- alpha-LiAlO2: r2SCAN+D3(BJ) theoretical energy gap 7.47 eV
- Ag-Zn compound AgZn [P4/mmm, #123]: DFT-LDA bulk modulus 132 GPa